A (010) slab of BiLa3Se6 (Cmc2_1, #36) (outermost layer Bi, subsurface 3 Se and 3 La, from the bulk band edges) was studied in hybrid DFT (HSE06), where its EA equals 4.05 eV.
A (110) slab of chalcopyrite ZnGeSb2 (outermost layer ZnGeSb2, subsurface ZnGeSb2, from the bulk band edges) was studied in r2SCAN+rVV10, where its EA equals 4.39 eV.
Within DFT (r2SCAN), the (110) surface of ZnCoPdO4 (Imma) (ending in Zn over CoPdO4, from the bulk band edges) is found to have an EA of 4.60 eV.
A (110) slab of tetragonal spinel manganese orthotitanate (outermost layer a half-occupied layer of Mn, subsurface O, from the bulk band edges) was studied in hybrid DFT (HSE06), where its EA equals 2.35 eV.
Within r2SCAN+rVV10, a (0001) slab of WSe2 (tungsten diselenide) (P6_3mc, #186) (outermost layer Se, subsurface W, Se and Se, from the bulk band edges) is found to have an EA of 3.95 eV. In the lab, WSe2 (P63/mmc) shows an electron affinity of 4 eV (n-type).
The (110) surface of cristobalite-like GeSe2 (I-42d) (ending in half a plane of GeSe2 over GeSe2, from the bulk band edges) was studied in r2SCAN+rVV10, where its EA equals 4.31 eV.
A (112) slab of RuSrO4 (I4_1/a, #88) (outermost layer O, subsurface O, from the bulk band edges) was studied in hybrid DFT (HSE06), where its EA equals 4.33 eV.
Within hybrid DFT (HSE06), the (11-20) surface of NaN3 (R-3m) (ending in NaN3 over NaN3, from the bulk band edges) is found to have an EA of 0.70 eV.
A (010) slab of C12H8N4S4Zn (C2/c, #15) (outermost layer 2 S (out of C2H2S2), subsurface 2 C (out of C2H2), 2 N (out of ZnN2), 2 S, Zn (out of ZnN2), 2 H, 2 H (out of C2H2), 2 C, 2 C, 2 N, 2 C, C2H2 (out of C2H2S2) and 2 H, from the bulk band edges) was studied in r2SCAN+rVV10, where its EA equals 4.11 eV.
Within hybrid DFT (HSE06), a (01-1) slab of PtCuF6 (P-1, #2) (outermost layer a half-occupied layer of F, subsurface a half-occupied layer of F and 2 F, from the bulk band edges) is found to have an EA of 6.06 eV.
Within DFT (r2SCAN), the (210) surface of CsSrF3 (Pm-3m) (ending in CsF over SrF2, from the bulk band edges) is found to have an EA of -0.34 eV.
Within hybrid DFT (HSE06), a (11-20) slab of Ga7Te10 (R32, #155) (outermost layer 2 Te, subsurface 2 Ga and Te, from the bulk band edges) is found to have an EA of 4.04 eV.
A (0001) slab of mikasaite (ferric sulphate) (outermost layer Fe, subsurface 3 O, from the bulk band edges) was studied in hybrid DFT (HSE06), where its EA equals 5.43 eV.
A (2-1-11) slab of BiB2O4F (P3_2, #145) (outermost layer O, subsurface BO, from the bulk band edges) was studied in DFT (r2SCAN), where its EA equals 2.23 eV.
Within hybrid DFT (HSE06), a (110) slab of CdCu2SiTeS3 (Cm, #8) (outermost layer a half-occupied layer of Cd, subsurface S, from the bulk band edges) is found to have an EA of 4.06 eV.
Within hybrid DFT (HSE06), a (01-12) slab of PdNiO3 (R-3, #148) (outermost layer 2 O, subsurface Ni, from the bulk band edges) is found to have an EA of 4.41 eV.
The (010) surface of Cu2SiSeS2 (Imm2) (ending in Cu over S, from the bulk band edges) was studied in DFT (r2SCAN), where its EA equals 4.15 eV.
Within hybrid DFT (HSE06), a (0001) slab of NdNaS2 (R-3m, #166) (outermost layer a half-occupied layer of Na, subsurface S, from the bulk band edges) (remark: 4f levels left out) is found to have an EA of 1.14 eV.
Within hybrid DFT (HSE06), a (01-1) slab of PtAgF6 (P-1, #2) (outermost layer F, subsurface F and 2 F, from the bulk band edges) is found to have an EA of 7.48 eV.
Within hybrid DFT (HSE06), a (010) slab of NaLiCO3 (lithium sodium carbonate) (P1, #1) (outermost layer Na, subsurface Na and O, from the bulk band edges) is found to have an EA of -0.86 eV.
Within r2SCAN+rVV10, a (0001) slab of SnBi4S7 (P-3m1, #164) (outermost layer S, subsurface Bi, S and Bi, from the bulk band edges) is found to have an EA of 5.33 eV.
Within r2SCAN+rVV10, the (0001) surface of Mo3Se4S2 (P3m1) (ending in Se over Mo, Se, Se, Mo, Se and S, from the bulk band edges) is found to have an EA of 4.75 eV.
Within hybrid DFT (HSE06), the (010) surface of TiO(SO4) (C2/c) (ending in 2 O over 2 O and Ti, from the bulk band edges) is found to have an EA of 5.03 eV.
Within hybrid DFT (HSE06), a (001) slab of LaAsTe (Pnma, #62) (outermost layer LaTe, subsurface As, from the bulk band edges) is found to have an EA of 3.71 eV.